1. gas-phase dissociative ionization e⁻ + OsMe4 → OsMe3 + CH3⁺ + 2 e⁻: CCSD(T)//ωB97X-D3(BJ) (remark: not checked against measurements) 0 K thermochemical threshold energy 12.78 eV
2. process e⁻ + TiCl(NH2)2 → TiCl(NH2) + NH2⁻ (dissociative attachment, gas phase): PBE0-D3(BJ)//ωB97X-D3(BJ) (remark: not checked against measurements) 0 K thermochemical threshold energy 3.40 eV
3. dissociative electron attachment to gas-phase MoFCl2 yielding MoCl2⁻ + F: B2GP-PLYP-D3(BJ)//ωB97X-D3(BJ) (remark: not checked against measurements) 0 K thermochemical threshold energy 2.86 eV
4. gas-phase ion-pair formation e⁻ + InH3(SMe2) → InH3⁻ + Me2S⁺ + e⁻: ωB97M-V//ωB97X-D3(BJ) (remark: not checked against measurements) 0 K thermochemical threshold energy 8.70 eV